{"compound": "D019 Fe3Ge", "space_group": "P63/mmc", "system": "(0001) surface, 8.3 Å film", "method": "DFT-PBEsol", "workfunction [eV]": 4.8}